Calculated properties

| compound | space group | system | theory | remark | result |
|---|---|---|---|---|---|
| GaN (gallium nitride) | - | oxygen–iron defect pair (O<sub>N</sub>–Fe<sub>Ga</sub>), charge +1, spin 5/2, about Cs symmetry, nucleus: Fe with 3 N at 1.94 Å and 1 O at 2.03 Å, part of the defect and with the most spin | HSE06 hybrid DFT | - | net spin on the atom (in its Voronoi cell) 4.147 electrons; net s spin on the atom (in its PAW sphere) 0.021 electrons; net p spin on the atom (in its PAW sphere) 0.086 electrons; net d spin on the atom (in its PAW sphere) 3.950 electrons |
| amorphous InGaZnO_x (In/Ga/Zn molar ratio 10/1/1) | - | In atom (bonded to 5 O; 3.98 Å from the defect) at interstitial H (charge -1; as H on metal; nearest metals Zn at 1.9 Å, Ga at 2.0 Å, In at 2.1 Å, In at 3.1 Å and In at 3.1 Å) | r2SCAN meta-GGA | not checked against measurements; a learned potential made the glass; usually not the lowest form at this charge; without the cell's charged background, about 0.2 eV higher per unit of positive charge; with the core hole its sign may differ | initial-state In 1s binding-energy shift (relative to its element's mean in the defect-free film) -0.14 eV; initial-state In 1s binding-energy shift (relative to the same atom without the defect) -0.10 eV |
| second TS of Si-N bond scission by HF in aqueous solution (Si(OH)<sub>3</sub>-NHSiH<sub>3</sub> cluster model of silicon nitride) | - | 1 further explicit water, etchant at 1 mol/L, associative path; at this point: Si-N breaks | ωB97M-V/SMD//B3LYP-D4 | - | Si-N Wiberg bond order (bond to the leaving group) 0.11; intrinsic atomic orbital charge on the central Si 1.97 e; intrinsic atomic orbital charge on the leaving N -1.01 e |
| InHF<sub>2</sub>···SiF(CH<sub>3</sub>)<sub>3</sub> product complex formed by gas-phase ligand exchange between InF<sub>3</sub> and SiH(CH<sub>3</sub>)<sub>3</sub> | - | singlet spin state | ωB97X-D3(BJ) | - | In-F distance (bond that the reaction breaks) 2.27 Å; In-F Mayer bond order (bond that the reaction breaks) 0.20; Si-H distance (bond that the reaction breaks) 4.75 Å; Si-H Mayer bond order (bond that the reaction breaks) 0.00; In-H distance (bond that the reaction forms) 1.68 Å; In-H Mayer bond order (bond that the reaction forms) 0.97 |
| reaction Rh(acac)(cod)* → Rh(cyclo[CCH2CH2CHCHCH2CH2CH])(acac)* + H* on Rh(211) precovered with 5.6 CH3 per nm² | - | 1.78 nm² cell, acac: acetylacetonate, cod: 1,5-cyclooctadiene | harmonic transition-state theory on rev-vdW-DF2 | this method missed its lab check on clean surfaces' barriers; may be too fast, as any rise to the separated fragments isn't counted | log10 of the forward rate constant in s⁻¹ (200 °C) 9.3; log10 of the forward rate constant in s⁻¹ (300 °C) 9.9; log10 of the forward rate constant in s⁻¹ (400 °C) 10.3; log10 of the reaction probability per collision from the gas (300 °C, if the layer doesn't block it) -1.3 |
| HfSiO4 | I41/amd | Si on Hf's site next to Ti on Hf's site, charge +1, spin 1/2, about C1 symmetry, nucleus: Ti with 7 O at 1.88 to 2.17 Å, part of the defect, 5.41 Å from the atom with the most spin | DD-PBE0 on HSE06 geometries | - | net spin on the atom (in its Voronoi cell) -0.001 electrons |
| bare β-Ga2O3(010) | - | F atom (bonded to 2 Ga of the surface) of reacted SiF4 (split into F3Si (on Ga and O) and F (on Ga)), coverage 0.73 per nm² | PBEsol ΔSCF on r2SCAN+rVV10 geometries | not checked against measurements; the surface is metastable, as it has a lower form; other products may be lower | core-level F 1s binding-energy shift (relative to F bonded to Si in gaseous SiF4) -3.15 eV |
| monoclinic hafnium oxide | No. 14 | tungsten–lutetium defect pair (W<sub>Hf</sub>–Lu<sub>Hf</sub>), charge 0, spin 1/2, about C1 symmetry, nucleus: Hf with 7 O at 2.04 to 2.32 Å, 3.41 Å from the atom with the most spin | HSE06 hybrid DFT | - | net spin on the atom (in its Voronoi cell) 0.007 electrons; net d spin on the atom (in its PAW sphere) 0.007 electrons |
| non-crystalline GeSe | - | one He atom, energetically preferred site in one glass model, centered 2.96 Å from the nearest atom of the unperturbed network, closest approach He–Se at 3.08 Å | r2SCAN+rVV10 | not checked against measurements; a learned potential made the glass | solution energy (from the free gas, negative if bound) 0.06 eV; zero-point correction to the solution energy 0.03 eV |
| RuAl | Pm-3m | randomly placed Ni atoms on Ru sites, 11.8 per 100 lattice sites, or 24% of the Ru sites, atoms at rest, averaged over directions | PBEsol + Kubo-Greenwood | - | residual resistivity 28.4 μΩ cm; residual resistivity per defect concentration 2.4 μΩ cm per % of sites |
| diamond(100)-(2×1):H, one H on each dimer atom | - | etch step (*C)2(*CH)CH + Cl(g) → (*C)2(*CH)C• + HCl(g) (Cl• taking H), 1.01 nm² slab cell | r2SCAN+rVV10 | not checked against measurements; without the halogen atom's spin-orbit coupling | reaction energy (from the separated reactants to the separated products) -0.03 eV |
| cubic TaC (tantalum carbide) | No. 225 | interstitial phosphorus (P<sub>i</sub>), P_C plus the kicked-out C atom, p_P2 = 1 bar, competing compounds not considered | r2SCAN meta-GGA | not checked against measurements; the small cell strains the interstitial, raising its energy | log10 of the solubility in P atoms per host atom (100 °C) -88.2; log10 of the solubility in P atoms per host atom (400 °C) -50.6; log10 of the solubility in P atoms per host atom (800 °C) -33.2 |
| borophosphosilicate glass with three B and two P to 14 Si (modelled as Si28B6P4O75) | - | reaction Si-O + CH3OH → Si-OCH3 + H-O of one molecule with one Si-O bond, at one 1.64 Å bond picked for a low product, with the attacked Si bonded to 4 O, and the leaving O to 1 P and 1 Si at an angle of 137° to the bond | PBE0-D3(BJ) on r2SCAN+rVV10 geometries | the glass is a bond-switching model | computed gap of the cell at Γ (before the molecule comes) 7.63 eV; computed gap of the cell at Γ (with the molecule beside it, before it reacts) 7.17 eV; computed gap of the cell at Γ (at the transition state) 7.46 eV; computed gap of the cell at Γ (in the product) 7.62 eV |
| wurtzite ZnO with Li on 4.17% of the cation sites and compensating vacancies on 2.08% of the O sites | - | stress-free, Zn<sub>46</sub>Li<sub>2</sub>O<sub>47</sub> SQS supercell, one configuration | DFT (PBEsol) | not checked against measurements | static permittivity perpendicular to c (at fixed strain) 9.71; static permittivity along c (at fixed strain) 10.61 |
| gaseous SiH3(CF3) | - | name: (trifluoromethyl)silane | binary-encounter-Bethe (BEB) theory on G0W0 levels//ωB97X-D3(BJ) | not checked against measurements | total electron-impact ionization cross section at 15 eV 0.345 Å²; total electron-impact ionization cross section at 20 eV 1.86 Å²; total electron-impact ionization cross section at 30 eV 4.84 Å²; total electron-impact ionization cross section at 50 eV 7.68 Å²; total electron-impact ionization cross section at 70 eV 8.66 Å²; total electron-impact ionization cross section at 100 eV 8.90 Å² |
| hydroxylated m-ZrO<sub>2</sub>(-111) (2.3 terminal OH, 2.3 bridging OH and 2.3 H<sub>2</sub>O per nm²) | - | reaction O-H* + Zr(NMe2)4 → O-Zr(NMe2)3* + HNMe2 (first ligand exchange), in-plane supercell area 1.33 nm² | ωB97M-V//r2SCAN+rVV10 | r2SCAN+rVV10 missed its lab check on barriers; a barrierless path may exist; a lower path may exist; includes a rearrangement after desorption; other bonds change too | overall barrier (largest rise from any state to a later one, desorption included) 0.03 eV |